Crystal & Space group & Functional & Formation enthalpy [eV atom⁻¹] \\
\hline
Cs₂Ac₂IrO₇ & No. 167 & r2SCAN & -2.27 \\
Rb₃Nd₂TbTe₆ & No. 12 & r2SCAN+rVV10 & -1.67 \\
La₆Bi₂Sb₃Se & No. 12 & r2SCAN+rVV10 & -1.57 \\
CuMg₃₀FeO₃₂ & No. 123 & r2SCAN+U & -2.92 \\